{"compound": "short-circuited Ru(0001)/Hf0.5Zr0.5O2(111)/Ru(0001) capacitor with a polar Pca2_1 film", "system": "hcp ruthenium strained onto a cation-ordered film of 6 cation planes, sharp-interface monodomain model, P relative to the cubic CaF₂-type structure, 1/2 oxygen atom inserted per terminal cation at the upper interface, polarized from bottom to top", "method": "r2SCAN+rVV10", "remark": "not checked against measurements; includes any change in the interface's reconstruction", "energy change from the stoichiometric interface (relative to O2 at 0 K, uncorrected) [eV per O added]": -3.28}